Compound, Symmetry, Method, Result
LuCrF6 (lutetium chromium fluoride), Fm-3m, DFT-HSE06, computed band gap 6.06 eV
CaLaCoFeO6, Pc, r²SCAN+U, bulk over shear modulus 2.07; longitudinal sound speed 7.08 km/s; transverse sound speed 3.84 km/s; mean sound speed 4.28 km/s; Debye temperature 571 K; minimum lattice thermal conductivity 1.6 W/(m K)
Rb2LiEuBr6 (rubidium lithium europium bromide), Fm-3m, r²SCAN+rVV10, "electrons per atom (filled shells, Rb 4p) 6.0; band centre from the valence band top (filled shells, Rb 4p) -9.47 eV; electrons per atom (filled shells, Eu 5d) 1.9; electrons per atom (filled shells, Eu 4f) 6.3; band centre from the valence band top (filled shells, Eu 4f) -1.09 eV; electrons per atom (filled shells, Br 4p) 5.5"
La3Si (lanthanum silicide), Pnma, DFT-r2SCAN, volume 32.5 Å³ per atom
Ba-Au-Ga-Sn compound BaAu2Ga2Sn, P-3m1, DFT-r2SCAN, permittivity at 633 nm (ε1) -10; permittivity at 633 nm (ε2) 15
Rb2CdMnF6 (rubidium cadmium manganese fluoride), Fm-3m, r²SCAN+U, electron density of states mass 0.51 m_e; effective density of conduction states at 300 K 9e+18 per cm³; distance to the next conduction band of its spin 1.58 eV; hole mass 1.7 m_e; hole density of states mass 3.1 m_e; effective density of valence states at 300 K 1.4e+20 per cm³
Y-Sc-Au-Zn compound YSc2Au4Zn, R-3m, DFT-r2SCAN, reflectance (450 nm) 43 %; reflectance (550 nm) 57 %; reflectance (633 nm) 68 %; reflectance (650 nm) 69 %
Pd-Ag-Al compound Pd9AgAl2, P4/mmm, DFT-r2SCAN, mean interband ε2 from 800 to 2500 nm 49